First-principles data

Cr3InN in Pm-3m was studied in DFT (r2SCAN), where its mean atomic volume equals 11.8 A^3/atom.
FeCoNi in Imm2 (under uniaxial strain of +1.5% in the [010] direction) was studied in MEAM (force field), where its E_strain equals 0.938 meV atom⁻¹ and its σ (uniaxial, tension positive) equals 1.812 GPa.
Within DFT-PBE, SnReSe4 in P2/m (remark: doubtful: it includes the strain energy of another functional's geometry) is found to have an E_f of -0.15 eV atom⁻¹.
ordered Zr0.5Ti0.5Si in Pmmm was studied in MACE-MPA-0 (machine-learned potential) (remark: without LO-TO splitting), where its highest optical phonon frequency at Γ equals 358 cm^-1.